Calculated properties

We ran DFT (HSE06) on γ-lithium iron(III) oxide and found that its E_g (HSE06 starting point for G₀W₀) is 3.41 eV.
When CaIrO3-type sodium nickel fluoride is calculated with DFT (HSE06), the E_g (HSE06 starting point for G₀W₀) is 6.32 eV.
When monoclinic CrO (chromium(II) oxide) in C2/m (start: HSE06) is calculated with DFT (HSE06), the E_g (HSE06 starting point for G₀W₀) is 3.28 eV.
We ran DFT (HSE06) on cubic Rb2KFeF6 (start: HSE06) and found that its E_g (HSE06 starting point for G₀W₀) is 5.29 eV.
We ran DFT (HSE06) on cubic perovskite rubidium nickel fluoride and found that its E_g (HSE06 starting point for G₀W₀) is 6.17 eV.
When rhombohedral KZnCrO3 in R3m (start: HSE06) is calculated with DFT (HSE06), the E_g (HSE06 starting point for G₀W₀) is 4.22 eV.
When cubic CoMnFe4O8 in F-43m (start: HSE06) is calculated with DFT (HSE06), the E_g (HSE06 starting point for G₀W₀) is 1.87 eV.
When tetragonal FeF2 (iron(II) fluoride) in I-42d (start: HSE06) is calculated with DFT (HSE06), the E_g (HSE06 starting point for G₀W₀) is 2.88 eV.
When LiCrSe2 in P-3m1 is calculated with DFT (HSE06), the E_g (HSE06 starting point for G₀W₀) is 1.44 eV.
When tetragonal FeSbO4 (iron antimonate) in I41md (start: HSE06) is calculated with DFT (HSE06), the E_g (HSE06 starting point for G₀W₀) is 2.78 eV.
We ran DFT (HSE06) on tetragonal CoF2 (cobalt(II) fluoride) in I-42d (start: HSE06) and found that its E_g (HSE06 starting point for G₀W₀) is 4.76 eV.